{"formula": "ZrSnS3Se", "sg": "Pmn2_1", "case": "substitutional Ga impurity at the Sn site (GaSn), 1 in 4", "xc": "SevenNet-0 (machine-learned potential)", "remark": "doubtful: it includes the strain energy of another functional's geometry", "substitution energy [eV]": 0.16}
{"formula": "Ba2BiI", "sg": "R-3m", "case": "substitutional Ca impurity at the Ba site (CaBa), 1 in 14", "xc": "PBEsol", "substitution energy [eV]": 0.47}
{"formula": "TaSi2", "sg": "P3_212", "case": "substitutional Lu impurity at the Ta site (LuTa), 1 in 9", "xc": "PBEsol", "substitution energy [eV]": 0.62}
{"formula": "In3Al3As4Sb2", "sg": "Cm", "case": "Sn substituting for In (next to 2 As and 2 Sb), 1 in 9", "xc": "LDA", "remark": "doubtful: it includes the strain energy of another functional's geometry", "substitution energy [eV]": 0.70}
{"formula": "Bi3AsS6", "sg": "Cmc21", "case": "Se substituting for S (next to 1 As and 3 Bi), 1 in 24", "xc": "r²SCAN+D3(BJ)-ATM", "substitution energy [eV]": 0.05}
{"formula": "Zr6AuSn", "sg": "Pm-3", "case": "substitutional Cd impurity at the Sn site (CdSn), 1 in 4", "xc": "PBEsol", "substitution energy [eV]": 1.27}
{"formula": "CsK2Sb", "sg": "Fm-3m", "case": "Ra substituting for Cs, 1 in 8", "xc": "LAK", "remark": "doubtful: it includes the strain energy of another functional's geometry", "substitution energy [eV]": 1.00}
{"formula": "Al4As3Sb", "sg": "Cm", "case": "Ga substituting for Al (site 3 of 6), 1 in 24", "xc": "vdW-DF2", "remark": "doubtful: it includes the strain energy of another functional's geometry", "substitution energy [eV]": 0.75}
{"formula": "Rb2Ag2SeTe", "sg": "P-6m2", "case": "substitutional Pt impurity at the Ag site (PtAg) (next to 3 Te), 1 in 8", "xc": "PBEsol", "substitution energy [eV]": 0.40}
{"formula": "Mg4Sc5Au", "sg": "P4/mmm", "case": "substitutional Al impurity at the Mg site (AlMg) (8-fold site), 1 in 16", "xc": "r2SCAN", "substitution energy [eV]": -1.05}
{"formula": "Ga7AlP2As6", "sg": "R3m", "case": "substitutional Fe impurity at the Ga site (FeGa) (site 6 of 7), 1 in 21", "xc": "PBEsol", "remark": "doubtful: it relaxed to a cell whose proportions differ from the given one's by over 8%", "substitution energy [eV]": 1.92}
{"formula": "ZrMoN2", "sg": "P-6m2", "case": "substitutional F impurity at the N site (FN) (next to 3 Mo and 2 Zr), 1 in 16", "xc": "LDA", "remark": "doubtful: it includes the strain energy of another functional's geometry", "substitution energy [eV]": -1.33}
{"formula": "Rh7Pd", "sg": "Fm-3m", "case": "substitutional Au impurity at the Pd site (AuPd), 1 in 4", "xc": "MACE-MPA-0 (machine-learned potential)", "substitution energy [eV]": 0.49}
{"formula": "IrCoNi2Al4", "sg": "R-3m", "case": "substitutional Ru impurity at the Ir site (RuIr), 1 in 4", "xc": "PET-OMat-S (machine-learned potential)", "substitution energy [eV]": 0.42}
{"formula": "Sr2NbN3", "sg": "C2/c", "case": "substitutional Ir impurity at the Nb site (IrNb), 1 in 4", "xc": "PBEsol", "substitution energy [eV]": 5.19}
{"formula": "La3IrPt", "sg": "C2/m", "case": "substitutional Cu impurity at the Pt site (CuPt), 1 in 6", "xc": "BEEF-vdW", "remark": "doubtful: it includes the strain energy of another functional's geometry", "substitution energy [eV]": 2.21}